Calculated properties

Ag2GaBi [R-3m] was studied in DFT (r2SCAN), where its width of hyperbolic range equals 0.00 eV and its mean interband ε2 from 800 to 2500 nm equals 41.
TiTa₆Nb₅ [Immm] was studied in DFT (r2SCAN), where its field gradient Vzz (Ti) equals -0.68 ×10²¹ V/m², its field gradient's asymmetry (Ti) equals 0.53, its quadrupole coupling size (Ti) equals 4.04 MHz and its highest NQR line (Ti) equals 0.841 MHz.
LaRh₂SnAs [P4/nmm] was studied in DFT (r2SCAN), where its states at the Fermi level per eV per atom of its element (As 4p) equals 0.22.
CsSmTe₂ [R3̄m] was studied in r2SCAN+rVV10 shifted to the HSE06 gap, where its refractive index at 589 nm (across c) equals 2.86 and its refractive index at 589 nm (along c) equals 2.62.
Within hybrid DFT (HSE06), Ba₄CoTaO₈ [Cmmm] is found to have a calculated band gap of 3.09 eV.
GdEr₄Al₁₅ [R3̄m] was studied in DFT (r2SCAN) (remark: metallic, and in good metals electrons carry most of the heat), where its bulk over shear modulus equals 1.26, its longitudinal sound speed equals 5.58 km/s, its transverse sound speed equals 3.47 km/s, its mean sound speed equals 3.82 km/s, its Debye temperature equals 427 K and its minimum lattice thermal conductivity equals 0.98 W/(m K).
Within r2SCAN+U+rVV10, Fe(OH)Br [C2/m] is found to have a mean electron mass of 7.70 electron masses.
Within r2SCAN+rVV10, AuGaTe₂ [P1] is found to have an energy above hull of 66 meV/atom, a cohesive energy of 3.16 eV/atom, a density of 7.38 g/cm³ and a formation energy with spin-orbit coupling of -0.186 eV/atom.
Within DFT (r2SCAN), Mg₃FeRh₄ [Pmmm] is found to have a states at the Fermi level of 0.33 per eV per atom.
Ca₄RhAu₂ [R3̄m] was studied in DFT (r2SCAN), where its interband ε2 (3 eV) equals 2.9 and its interband ε2 (5 eV) equals 4.8.
C₁₆H₁₂N₆O₆ [P2₁/c] was studied in r2SCAN+rVV10, where its electrons per atom (filled shells, C 2p) equals 2.4, its band centre from the valence band top (filled shells, C 2p) equals -5.84 eV, its electrons per atom (filled shells, H 1s) equals 0.5, its band centre from the valence band top (filled shells, H 1s) equals -7.01 eV, its electrons per atom (filled shells, O 2p) equals 4.8 and its band centre from the valence band top (filled shells, O 2p) equals -3.74 eV.
SrZnNiF6 [P-31c] was studied in r2SCAN+U shifted to the HSE06 gap, where its refractive index at 589 nm (across c) equals 1.49 and its refractive index at 589 nm (along c) equals 1.48.
Within DFT (r2SCAN), CaPdAu4 [F-43m] (remark: metallic, and in good metals electrons carry most of the heat) is found to have a bulk over shear modulus of 3.00, a longitudinal sound speed of 3.53 km/s, a transverse sound speed of 1.69 km/s, a mean sound speed of 1.90 km/s, a Debye temperature of 211 K and a minimum lattice thermal conductivity of 0.53 W/(m K).
Within DFT (r2SCAN), PaPt₅ [F4̄3m] is found to have a plasma frequency of 3.34 eV, a rms Fermi velocity of 4.46 ×10⁵ m/s and a resistivity times mean free path of 21.0 ×10⁻¹⁶ Ω m².
Within DFT (r2SCAN), LaCuAu₄In₂ [R3̄m] is found to have a unscreened plasma energy of free electrons of 5.33 eV, a least unscreened plasma energy over polarisations of 3.29 eV, a lowest plasmon of 11.50 eV, a plasmonic quality −ε1/ε2 at 633 nm of 0.52, a sunlight absorbed by an opaque piece of 32 % and a daylight through a 10 nm film of 26 %.
Within r2SCAN+rVV10, Ge₃TeSe₂ [P2₁/m] is found to have an elastic constant (C44) of 30.4 GPa, an elastic constant (C55) of 15.9 GPa, an elastic constant (C66) of 17.9 GPa, an elastic constant (C15) of 5.0 GPa, an elastic constant (C25) of -7.7 GPa and an elastic constant (C35) of -0.9 GPa.